compound & symmetry & functional & volume per atom [A^3/atom] \\
\hline
Ga2Al2AsBi3 & P3m1 & PET-OMat-S (machine-learned potential) & 31.2 \\
orthorhombic Cd4HgSe4Te & Imm2 & Stillinger-Weber (force field) & 29.0 \\
tetragonal SnAgAu2 & I-4m2 & DFT-r2SCAN & 18.9 \\
orthorhombic AlNaCs2Br3F3 & Fmm2 & DFT (LDA) & 24.7 \\
tetragonal PtRu & P4/nmm & SOGGA & 14.0 \\
Sb2Te5 & C2/m & rVV10 & 37.0 \\
orthorhombic InCdRh & Imma & r2SCAN+rVV10 & 20.6 \\
orthorhombic Zn3CdCaSe5 & Imm2 & DFT-r2SCAN & 26.1 \\
tetragonal InTi2ZrB & P4/mmm & AM05 & 17.1 \\
Cd4ZnSTe4 & Cm & Stillinger-Weber (force field) & 30.8 \\
rhombohedral ZnAuSr2 & R3m & DFT (LDA) & 32.1 \\
monoclinic SiGe3O8 & P2/m & PET-MAD-S 1.6 (machine-learned potential) & 8.9 \\